First-principles data

4H-SiC, Zn-on-Si substitution, 4H polytype, charge 0, spin 1, on the hexagonal site of Si, about Cs symmetry, nucleus: C with 4 Si at 1.89 to 1.90 Å, 2.95 Å from the atom with the most spin | DD-PBE0 on HSE06 geometries | isotropic ¹³C hyperfine coupling a 5.42 MHz | axial ¹³C hyperfine coupling b (A∥ = a + 2b) 2.80 MHz | net spin on the atom (in its Voronoi cell) 0.050 electrons